Computed values

When the band of the O-H stretch of hydrogen-bonded OH bonded to Hf and Si (one mode per cell) at the reacting site before the step O-HfBr3* + H2O → O-HfBr2(OH)* + HBr (earlier: HfBr4 binds at O-H and loses Br as HBr) on hydroxylated (101) face of α-cristobalite SiO2 with 4.9 OH nm⁻² present as single silanols (1.6 nm² surface cell) is calculated with rev-vdW-DF2, the mean length of the bonds involved in the stretch is 0.991 angstrom.
We ran PBEsol on the band of the C-C stretch of CH3 bonded to C (mixed with the twist of SiH2 bonded to N and O; Si-N stretch of NH bonded to C and Si; the 3rd highest in wavenumber of 4 such; one mode per cell) at the reacting site before the step O-SiH2(NHtBu)* + H2O → O-SiH2(OH)* + tBuNH2 (earlier: SiH2(NHtBu)2 binds at O-H and loses NHtBu as tBuNH2) on OH-terminated amorphous InGaZnO4 (6.9 OH nm⁻²) (1.2 nm² surface cell) (remark: one small patch, and a learned potential made the glass) and found that its mean length of the bonds involved in the stretch is 1.529 angstrom.
We ran rev-vdW-DF2 on the band of the C-H stretch of CH2 bonded to C and two Mo (the higher in wavenumber of 2 such; one mode per cell) at the reacting site after the step Et* → CH2=CH2* + H* (earlier: Et is adsorbed alone) on bare Mo(110) (1.1 nm² cell) (remark: the product may have lower forms) and found that its mean length of the bonds involved in the stretch is 1.099 angstrom.
When the band of the Hf-O stretch of O bonded to two Al and Hf (mixed with the Al-O stretch of O bonded to two Al and Hf; one mode per cell) at the reacting site after the step O-HfCl3* + H2O → O-HfCl2(OH)* + HCl (earlier: HfCl4 binds at O-H and loses Cl as HCl) on α-Al2O3(0001) (hydroxylated, bridging OH: 15.3 nm⁻²) (1.4 nm² surface cell) is calculated with rev-vdW-DF2 (remark: the product may have lower forms), the mean length of the bonds involved in the stretch is 1.989 angstrom.
We ran rev-vdW-DF2 on the band of the Si-O stretch of O bonded to Hf and Si (mixed with the antisymmetric Hf-O stretch of O bonded to Hf and Si; the lower in wavenumber of 2 such; one mode per cell) at the reacting site after the step O-H* + O-HfCl3* → (O)2HfCl2* + HCl (earlier: HfCl4 binds at O-H and loses Cl as HCl) on Si(100)-(2×1):H,OH (one of each per dimer, OH at the same end of every dimer in a row) (1.2 nm² surface cell) (remark: the product may have lower forms) and found that its mean length of the bonds involved in the stretch is 1.688 angstrom.
We ran r2SCAN+rVV10 on the band of the O-H stretch of weakly hydrogen-bonded OH bonded to Ga (one mode per cell) at the reacting site after the step H2O(g) → OH* + H* (at two bonded surface atoms (bare Ga and bare N)) on GaN(10-10), clean (1.3 nm² surface cell) (remark: the product may have lower forms) and found that its mean length of the bonds involved in the stretch is 0.965 angstrom, its Cartesian interatomic force constant along the bond is 48.6 eV/Å² and its length of the H···N hydrogen bond is 2.59 angstrom.
We ran r2SCAN+rVV10 on the band of the symmetric Ru-Mo stretch of Mo bonded to two Cl and four Ru (mixed with the symmetric Mo-Cl stretch of Cl bonded to Mo and Ru; one mode per cell) at the reacting site after the step MoCl3* → MoCl2* + Cl* (earlier: MoCl5 dissociates at its bond to Cl, then the fragment gives Cl to the face) on Ru(0001) (clean) (1.0 nm² surface cell) (remark: other bonds also changed, which the equation doesn't show; the product may have lower forms) and found that its mean length of the bonds involved in the stretch is 2.321 angstrom, its Cartesian interatomic force constant along the bond is 9.5 eV/Å² and its portion of the band attributable to the stated motion is 45 %.
When the band of the symmetric N-H stretch of hydrogen-bonded NH2 bonded to Si (6 modes per cell) at the reacting site before the step N-H* + HfCl4 → N-HfCl3* + HCl on β-Si3N4(10-10) with 4.5 NH2 and 4.5 NH per nm² (1.3 nm² cell) is calculated with r2SCAN+rVV10, the mean length of the bonds involved in the stretch is 1.017 angstrom, the Cartesian interatomic force constant along the bond is 39.5 eV/Å² and the length of the H···N hydrogen bond is 2.13 angstrom.